When randomly distributed P_Al substitutional defects in Al (space group Fm-3m) (5.8 defects per 100 lattice sites) is calculated with GGA-PBEsol, the typical distance from P to the nearest P is 3.56 Å, the typical distance from P to the nearest Al is 2.58 Å and the typical distance from Al to the nearest Al is 2.80 Å.
We ran GGA-PBEsol on randomly placed P atoms on Ta sites in Ta (space group Im-3m) (3.0 per 100 lattice sites) and found that its typical distance from P to the nearest P is 4.95 Å, its typical distance from P to the nearest Ta is 2.61 Å and its typical distance from Ta to the nearest Ta is 2.80 Å.